First-principles data

Calculations on rhombohedral C$_3$Ga$_2$Zr$_5$ (R$\bar{3}$m) with r2SCAN meta-GGA yield a percent change of axes for 1 percent of volume (a) of 0.30 and a percent change of axes for 1 percent of volume (c) of 0.40.

Calculations on tetragonal Hg$_2$P$_4$SiSn (I$\bar{4}$) with HSE06+SOC yield a undoped Seebeck coefficient with scattering by density of states (900 K) of -622 μV/K.

With r2SCAN meta-GGA, we obtain for triclinic I$_2$O$_8$RbV (P$\bar{1}$) (300 K) a lattice thermal conductivity of 0.87 W/(m K), an isotopically pure lattice thermal conductivity of 0.87 W/(m K), a lattice thermal conductivity in 100 nm grains of 0.80 W/(m K), a lattice thermal diffusivity of 0.45 mm²/s, an isochoric heat capacity of 1.94 MJ/(m³ K) and a heat capacity weighted anharmonic linewidth percent of frequency of 4.1.

Calculations on rhombohedral Cl$_2$Ni$_7$O$_{18}$Te$_6$ (R$\bar{3}$) with r²SCAN+U and HSE06 yield a highest polar longitudinal frequency of 806 cm-1.